compound; symmetry; case; theory; result
B2 RuTi; -; -; revPBE; "DOS near EF (about ±0.2 eV) 0.259 states/eV per atom; Fermi-surface average of vF 7.002 10⁵ m/s"
Ag; Fm-3m; (111) surface, 12.0 Å film; GGA-PBE; DOS near EF (about ±0.2 eV) 0.288 states/eV per atom
h-TiAl2; -; (010) slab, 12.1-Å-thick slab; RPBE; DOS near EF (about ±0.2 eV) 0.460 states/eV per atom
Mo1 N4 Ta1 W2; #156; (11-20) slab, 5.7-Å-thick slab; GGA-PBE; DOS near EF (about ±0.2 eV) 0.775 states/eV per atom
Nb1 S6 Ta1 W1; #8; sheet, number of layers: 2; optB88-vdW; DOS near EF (about ±0.2 eV) 0.234 states/eV per atom
Mo1 Ta1 W1; #38; -; GGA-PBEsol; DOS near EF (about ±0.2 eV) 0.460 states/eV per atom
TaRu2Al; P4/mmm; -; GGA-PBEsol; "DOS near EF (about ±0.2 eV) 0.230 states/eV per atom; Fermi-surface average of vF 4.820 10⁵ m/s"
Ag2 F1; #164; -; r2SCAN meta-GGA; DOS near EF (about ±0.2 eV) 0.106 states/eV per atom
Re1 Se4 W1; #8; -; optB88-vdW; DOS near EF (about ±0.2 eV) 0.385 states/eV per atom
Co1 Ni3 Pd2; #38; -; r2SCAN meta-GGA; "DOS near EF (about ±0.2 eV) 1.009 states/eV per atom; spin polarization near EF -69.36 %; largest single-site spin moment (m_max) 2.171 μ_B"
ullmannite-type NiSbSe; -; (001) slab, 9.0-Å-thick slab; r2SCAN meta-GGA; DOS near EF (about ±0.2 eV) 0.433 states/eV per atom
Fe1 Mn1 Te2; #115; sheet, 1-layer; rev-vdW-DF2; "DOS near EF (about ±0.2 eV) 0.633 states/eV per atom; spin polarization near EF 52.55 %; largest single-site spin moment (m_max) 2.093 μ_B"